Compound	System	Theory	Remark	Shortest Mg-O distance from the solute [Å]	Shortest Mg-Al distance from the solute [Å]	Shortest Mg-Rh distance from the solute [Å]	Atoms-in-molecules (AIM) charge of the Mg solute atom [e]	Voronoi cell volume of the Mg solute [Å3]
magnesium at the coincidence-lattice interface of rhodium (111) with the aluminum-terminated (0001) face of α-phase Al2O3	site of lowest segregation energy, one solute atom per 0.75 nm², near-coincidence match of 3:1 surface cells, in-plane rotation 30°, misfit accommodated by straining Al2O3 -2.2% and -2.2%	r2SCAN meta-GGA	an idealized interface, with no sites tried inside the Al2O3; a lower structure may exist; a lower, rearranged form isn't counted; the host has moments that may be an artifact	2.09	2.61	2.61	1.63	13.9